HSE06 on r²SCAN geometries run on amorphous In-Zn-O with In:Zn = 1:1, Zn atom (bonded to 4 O at 1.87 to 2.34 Å), undefected host, quenched structure no. 1 (remark: such values missed their lab check; a learned potential made the glass) finished: C_Q (e²qQ/h) of ⁶⁷Zn = 48.1 MHz
DFT-LDA run on zinc and tantalum co-doped GaN, hexagonal BN-like polymorph with planarity enforced, 8.33% and 4.17% of cation sites respectively, σ = 0, single SQS configuration, Ga42Zn4Ta2N48 (remark: the same calculation in HSE06 missed its lab check) finished: calculated band gap (counting any defect levels) = 1.56 eV